{"formula": "MgGa2SnO6", "sg": "No. 146", "xc": "HSE06+BSE", "median ħω of optical transitions [eV]": 9.019}
{"formula": "Li2CdSnS4", "sg": "No. 121", "xc": "PBEsol+D3(BJ)", "single-crystal elastic constant C13 [GPa]": 37.57, "single-crystal elastic constant C33 [GPa]": 48.07, "single-crystal elastic constant C44 [GPa]": 19.57, "Poisson's ratio (Hill)": 0.351, "polycrystalline longitudinal elastic wave velocity vl [km s⁻¹]": 4.246, "transverse sound velocity vt of the polycrystalline aggregate [km s⁻¹]": 2.036}
{"formula": "ScGe2SbTe5", "sg": "No. 156", "case": "under 1 GPa pressure", "xc": "HSE06", "conduction-band effective mass [m₀]": 0.55}
{"formula": "Ru2Co3Ga", "sg": "No. 65", "xc": "r2SCAN-L", "density of states within about 0.2 eV of the Fermi energy [states/eV per atom]": 0.894, "electron spin polarization in an energy window around EF [%]": -2.03, "largest single-site spin moment (m_max) [μ_B]": 1.020}
{"formula": "ScZr2NbC4", "sg": "No. 10", "xc": "r2SCAN", "theoretical Eg [eV]": 0.00}
{"formula": "Sr4Ca4Mg3Ag", "sg": "No. 1", "case": "under 2 GPa pressure", "xc": "PBEsol", "remark": "doubtful: the cells may differ in a second way, such as a distortion that only some of them made, so their differences needn't come from the stated change", "cell volume per atom [A^3/atom]": 33.4}
{"formula": "MAX-phase Zr2InN", "case": "ε_[0001] = +1%, uniaxial", "xc": "HSE06", "cell volume per atom [A^3/atom]": 17.4}
{"formula": "CaMgTi4O10", "sg": "No. 38", "case": "ε_[001] = -1%, uniaxial", "xc": "r2SCAN+D3(BJ)", "harmonic average of the effective mass of holes over crystal directions [m₀]": 2.513, "ΔE vs. the undeformed cell [meV/atom]": 0.451, "applied uniaxial stress (σ > 0 for tension) [GPa]": -1.058}
{"formula": "Cd5HgS3Te3", "sg": "No. 8", "case": "under biaxial strain of -1.6% in the (001) plane", "xc": "PBEsol", "ΔE vs. the undeformed cell [meV/atom]": 3.223, "mean in-plane stress (negative in compression) [GPa]": -1.029}
{"formula": "CsRb3Gd4O8", "sg": "R-3m", "xc": "r2SCAN", "conduction-band effective mass [m₀]": 0.55}
{"formula": "MgCoCl3I", "sg": "No. 1", "xc": "PBEsol", "remark": "doubtful", "harmonic average of the effective mass of holes over crystal directions [m₀]": 9.333}
{"formula": "K4BeAsP", "sg": "R3m", "xc": "PBEsol", "conduction-band effective mass [m₀]": 0.28}